Simulation summary

[DFT-PBE] HfNbC2 (P4/mmm), (100) biaxial strain, ε = -1.6%: density of states within about 0.2 eV of the Fermi level = 0.299 states/eV per atom, mean Fermi velocity = 7.109 10⁵ m/s, energy relative to the unstrained cell = 11.77 meV/atom, mean in-plane stress, positive in tension = -9.904 GPa
[DFT-PBE] CoAuSn2 (P-3m1): density of states within about 0.2 eV of the Fermi level = 0.546 states/eV per atom, mean Fermi velocity = 6.253 10⁵ m/s, shear modulus (Hill average) = 41.10 GPa, Young's modulus (Hill average) = 108.2 GPa, elastic constant C11 = 140.7 GPa, elastic constant C12 = 77.79 GPa
[DFT (LDA)] HfAu (Pm-3m): density of states within about 0.2 eV of the Fermi level = 1.195 states/eV per atom, mean Fermi velocity = 4.009 10⁵ m/s
[DFT-PBEsol] MgGaB2C2 (Pmm2), fixed MgAlB2C2 cell: density of states within about 0.2 eV of the Fermi level = 0.176 states/eV per atom